DFT results

compound, case, theory, remark, result
"SOCl2 adsorbed on bare NiSi(010), in the setting Pnma, whose b is the shortest axis", "coverage 0.89 per nm², intact", rev-vdW-DF2, "not checked against measurements; may include a relaxation of the slab itself; the thin slab distorts; the surface is metastable, as it has a lower form; at best metastable, as a reacted form is lower in r2SCAN+rVV10", adsorption energy (negative if bound) -3.43 eV
"(100)-(2×1) Si0.5Ge0.5 with a single Cl on each dimer atom, after trading 3.3 Cl per nm² for F", "reaction Cl(surface) + 1/2 F2(g) → F(surface) + 1/2 Cl2(g), surface unit cell of 1.23 nm²", RPBE//r²SCAN+rVV10, r2SCAN+rVV10 missed its lab check on metals; one random arrangement of the alloy, mean reaction energy (from zero up to this coverage) -2.04 eV